First-principles data

## amorphous SiO2 terminated with free OH groups at 1.4 per nm², etch step (*O)SiF3 + HCl(g) → *OH + SiClF3(g) (HCl breaking the last Si-O back bond; once the site has reacted with 2 HF), scission of the 1.59 Å bond at the Si with starting bonds Si-F 1.56, 1.57, 1.58 Å and Si-O 1.59 Å, in-plane cell area 1.45 nm²
r²SCAN+rVV10 results
remark: one patch of a glass that a learned potential made; one site of one small amorphous model; the surface is metastable, as it has a lower form
length of the new O-H bond in the product: 0.97 Å